First-principles data

1. an isolated pair of neutral Y and Au atoms, lowest electronic state found, spin-unrestricted: scalar-relativistic r2SCAN ⟨S²⟩ value at R = 0.8 Å 2.03, ⟨S²⟩ value at R = 0.9 Å 2.03, ⟨S²⟩ value at R = 1 Å 2.02, ⟨S²⟩ value at R = 1.1 Å 2.02, ⟨S²⟩ value at R = 1.2 Å 2.02, ⟨S²⟩ value at R = 1.3 Å 2.01
2. isolated neutral S–Sb atom pair, lowest electronic state found, spin-unrestricted: scalar-relativistic r2SCAN ⟨S²⟩ value at R = 2 Å 0.76, ⟨S²⟩ value at R = 2.2 Å 0.76
3. isolated neutral He–W atom pair, lowest electronic state found, spin-unrestricted: scalar-relativistic r2SCAN ⟨S²⟩ value at R = 0.1 Å 6.02, ⟨S²⟩ value at R = 0.125 Å 6.02, ⟨S²⟩ value at R = 0.15 Å 6.02, ⟨S²⟩ value at R = 0.2 Å 6.02, ⟨S²⟩ value at R = 0.25 Å 6.03, ⟨S²⟩ value at R = 0.3 Å 6.03
4. isolated neutral Nb–Sn atom pair, lowest electronic state found, spin-unrestricted: scalar-relativistic r2SCAN ⟨S²⟩ value at R = 1.4 Å 3.79, ⟨S²⟩ value at R = 1.5 Å 3.79, ⟨S²⟩ value at R = 1.6 Å 3.79, ⟨S²⟩ value at R = 1.8 Å 3.79, ⟨S²⟩ value at R = 2 Å 3.83, ⟨S²⟩ value at R = 2.2 Å 3.97
5. an isolated pair of neutral H and Ca atoms, lowest electronic state found, spin-unrestricted: scalar-relativistic r2SCAN ⟨S²⟩ value at R = 1.2 Å 0.75, ⟨S²⟩ value at R = 1.3 Å 0.75, ⟨S²⟩ value at R = 1.4 Å 0.75, ⟨S²⟩ value at R = 1.5 Å 0.75
6. an isolated pair of neutral K and Sc atoms, lowest electronic state found, spin-unrestricted: scalar-relativistic r2SCAN ⟨S²⟩ value at R = 1.8 Å 2.02, ⟨S²⟩ value at R = 2 Å 2.02, ⟨S²⟩ value at R = 2.2 Å 2.06, ⟨S²⟩ value at R = 2.4 Å 2.10, ⟨S²⟩ value at R = 2.6 Å 2.14, ⟨S²⟩ value at R = 2.8 Å 2.17
7. isolated neutral C–Ti atom pair, lowest electronic state found, spin-unrestricted: scalar-relativistic r2SCAN ⟨S²⟩ value at R = 0.35 Å 1.00, ⟨S²⟩ value at R = 0.4 Å 1.00, ⟨S²⟩ value at R = 0.45 Å 1.00, ⟨S²⟩ value at R = 0.5 Å 1.00, ⟨S²⟩ value at R = 0.6 Å 2.00, ⟨S²⟩ value at R = 0.7 Å 2.00
8. isolated neutral Ga–Tc atom pair, lowest electronic state found, spin-unrestricted: scalar-relativistic r2SCAN ⟨S²⟩ value at R = 0.3 Å 2.01, ⟨S²⟩ value at R = 0.35 Å 0.00, ⟨S²⟩ value at R = 0.4 Å 2.01, ⟨S²⟩ value at R = 0.45 Å 2.01, ⟨S²⟩ value at R = 0.5 Å 0.00, ⟨S²⟩ value at R = 0.6 Å 0.00